DFT results

luzonite Ga3AlAs4 (P-43m), interstitial Fe, an ordered alloy / r²SCAN / minimum Fe–As interatomic distance in charge state +2: 2.48 Å / minimum Fe–Ga interatomic distance in charge state +1: 2.55 Å / minimum Fe–Ga interatomic distance in charge state 0: 2.49 Å
InAl₃As₄ (P4̄3m, #215), In-site Fe, chemically ordered alloy / HSE06 / minimum Fe–As interatomic distance in charge state 0: 2.46 Å / Fe displacement from the ideal lattice site, charge state 0: 0.01 Å / minimum Fe–As interatomic distance in charge state -1: 2.48 Å / Fe displacement from the ideal lattice site, charge state -1: 0.00 Å